Calculated properties

formula, space group, system, method, result
Co2UGe2, I4/mmm, (001) plane strained biaxially by +1.6%, SevenNet-l3i5 (machine-learned potential), frequency of the lowest Γ-point optical mode (negative values denote imaginary frequencies) 35.17 cm⁻¹
LiNGeO, R-3, -, r2SCAN, harmonic average of the effective mass of holes over crystal directions 1.376 m₀